DFT results

We ran PBEsol on rhombohedral C2SiTa in R3m, No. 160 and found that its resistivity times mean free path, ρλ (mean over directions) is 14.77 10⁻¹⁶ Ω m², its resistivity times mean free path, ρλ (in the basal plane) is 16.20 10⁻¹⁶ Ω m², its resistivity times mean free path, ρλ (along c) is 12.54 10⁻¹⁶ Ω m², its Poisson's ratio (Hill average) is 0.307, its longitudinal speed of sound in a polycrystal is 6.464 km/s and its transverse speed of sound in a polycrystal is 3.410 km/s.